Simulation summary

diamond cubic Si (space group Fd-3m), interstitial Li next to interstitial O, charge +1, Cs symmetry, local vibrational mode: the highest of 4 by RPBE at r2SCAN's lattice -> harmonic vibrational frequency (64-site supercell, single k-point) 1015 cm^-1
amorphous SiO2 with 4.1 OH per nm², band of the antisymmetric Si-O stretch of O bonded to two Si (one mode per cell) at the reacting site after the step O-H* + SiH2I2 → O-SiH2I* + HI, 1.5 nm² cell by rev-vdW-DF2 (remark: such values missed their lab check in r2SCAN+rVV10; one small patch, and a learned potential made the glass; the product may have lower forms) -> harm. freq. 1098 cm^-1